First-principles data

Zr2Br3Cl5 [P1]; DFT (LDA); volume: 27.0 Å³/atom
Ti2SrBaO6 [Pm]; PET-OMAD-S (machine-learned potential); volume: 12.3 Å³/atom
Zr2ScKO6 [Pmm2]; LAK; volume: 14.6 Å³/atom
BiY3O4Se2 [Amm2], biaxial ε_∥ = -0.5%, (010) plane; r2SCAN+rVV10; volume: 17.5 Å³/atom